Simulation summary

| crystal | space group | method | remark | result |
|---|---|---|---|---|
| BCuLaN | P4/nmm, no. 129 | DFT (r2SCAN) | - | La 5d PDOS at EF (states/eV/La atom) 0.45; La 4f PDOS at EF (states/eV/La atom) 0.12; Cu 3d PDOS at EF (states/eV/Cu atom) 0.16; B 2p PDOS at EF (states/eV/B atom) 0.51; N 2p PDOS at EF (states/eV/N atom) 0.22 |
| In3N3Nb2Ti4 | C2/c, no. 15 | DFT (r2SCAN) | - | first-neighbor distance r(Ti–N) 2.07 Å; first-neighbor distance r(Nb–N) 2.15 Å; first-neighbor distance r(Nb–In) 2.98 Å |
| Ag3Au4Mg | I4/mmm, no. 139 | DFT (r2SCAN) | - | R(450 nm) 62 %; R(550 nm) 76 %; R(633 nm) 85 %; R(650 nm) 86 % |
| C14H11KO4 | C2/c | r2SCAN+rVV10 | - | m*_DOS,h 6.6 m_0; effective DOS Nv (T = 300 K) 4.3e+20 cm⁻³; energy separation ΔE to the next valence band 0.00 eV |
| GeNa2O6Te | P-31c, no. 163 | DFT (r2SCAN) | - | effective mass of holes in the a–b plane 16 m_0; effective mass of holes in the c direction 32 m_0 |
| FeZn7 | Fm-3m, no. 225 | r2SCAN + SOC | - | orbital contribution to the Fe magnetic moment with spins oriented along the a axis 0.057 μB |
| perovskite BaS3Zr | Pnma, no. 62 | r2SCAN+rVV10 | - | energy separation ΔE to the next valence band 0.00 eV |
| CrO5TiY | Pbam, no. 55 | r2SCAN+U | - | linear pressure coefficient of Eg -5.0 meV/GPa; theoretical ∂Eg/∂(ln V) 0.85 eV; theoretical logarithmic volume derivative of the minimum direct bandgap 0.85 eV; d ln μ/d ln V of the magnetic moment μ 0.17; bulk modulus 172 GPa |
| C13H9FO3 | P-1, no. 2 | r2SCAN+rVV10 | - | electron occupation of the 2p subshell per fluorine atom 5.3; fluorine 2p band centre (filled states only, valence band top at zero) -5.96 eV |
| AgPd9Zn2 | P4/mmm, no. 123 | DFT (r2SCAN) | - | worst-axis ρ0λ 10.3 ×10⁻¹⁶ Ω m² |
| BiISe2Sr4 | P2/m, no. 10 | r2SCAN+rVV10 shifted to the HSE06 gap | - | RI (long-wavelength limit) 2.54; clamped-ion dielectric permittivity ε(∞) 6.44; real part of the complex refractive index at 589 nm 2.83; long-wavelength birefringence 0.122; optical birefringence at 589 nm 0.292; threshold energy for direct absorption of 1 per micrometer 0.72 eV |
| GaMnO6Te | C2/c, no. 15 | r2SCAN+U | - | mean Bader effective charge QB of Mn 1.93 e; mean Bader effective charge QB of Ga 2.02 e; mean Bader effective charge QB of Te 3.44 e; mean Bader effective charge QB of O -1.23 e |
| La5Ti5O17 | Pnnm | r2SCAN+U | - | electron occupation of the 2p subshell per oxygen atom 4.9; barycentre of the filled part of the O 2p band referenced to the Fermi energy -5.42 eV |
| As4Pd6Sr | P-6m2, no. 187 | DFT (r2SCAN) | - | stiffness coefficient c11 172 GPa; stiffness coefficient c12 121 GPa; stiffness coefficient c13 101 GPa; stiffness coefficient c33 162 GPa; stiffness coefficient c44 28.5 GPa |
| Hf3NbZn8 | P3m1, no. 156 | DFT (r2SCAN) | - | magnetic polarization J 0.21 T; electron spin polarisation at εF -35 % |
| MnRh3As4 | Pm | DFT (r2SCAN) | - | bulk modulus B 119 GPa |
| In4VCl6 | P4/mnc | r2SCAN+U+rVV10 | - | main component Vzz of the EFG tensor at In -3.46 ×10²¹ V/m²; indium electric field gradient (EFG) asymmetry parameter 0.97; magnitude of e²qQ/h at the In site 64.6 MHz; highest-frequency In NQR line 9.89 MHz; main component Vzz of the EFG tensor at V -0.96 ×10²¹ V/m²; vanadium electric field gradient (EFG) asymmetry parameter 0.00 |
| Pt4CuAl3 | I4/mmm | DFT (r2SCAN) | - | mean Bader effective charge QB of Pt -1.68 e; mean Bader effective charge QB of Cu 0.24 e; mean Bader effective charge QB of Al 2.15 e |
| AgGe2In3La3 | P-62m, no. 189 | DFT (r2SCAN) | - | rigidity modulus 31.6 GPa; tensile modulus 81.8 GPa; Poisson's ratio ν 0.29; mass per unit volume 7.31 g/cc; bulk modulus 65.2 GPa; universal elastic anisotropy (AU) 0.86 |
| CoNiVZn | P4mm, no. 99 | DFT (r2SCAN) | elastically unstable | stiffness coefficient c11 201 GPa; stiffness coefficient c12 207 GPa; stiffness coefficient c13 150 GPa; stiffness coefficient c33 225 GPa; stiffness coefficient c44 104 GPa; stiffness coefficient c66 136 GPa |
| Au4InSc5 | P4/mmm, no. 123 | DFT (r2SCAN) | - | mean Bader effective charge QB of Sc 1.60 e; mean Bader effective charge QB of Au -1.70 e; mean Bader effective charge QB of In -1.24 e |
| Ru3Sc2V | Cmmm, no. 65 | DFT (r2SCAN) | - | stiffness coefficient c44 69.5 GPa; stiffness coefficient c55 69.9 GPa; stiffness coefficient c66 122 GPa |
| Co2La3Mg3 | C2/m, no. 12 | DFT (r2SCAN) | - | average volume per atom 25.5 Å^3/atom |
| AlBZn | P-3m1, no. 164 | DFT (r2SCAN) | - | magnitude of e²qQ/h at the Al site 2.82 MHz; highest-frequency Al NQR line 0.845 MHz; main component Vzz of the EFG tensor at B 1.26 ×10²¹ V/m²; boron electric field gradient (EFG) asymmetry parameter 0.00; magnitude of e²qQ/h at the B site 1.23 MHz; highest-frequency B NQR line 0.617 MHz |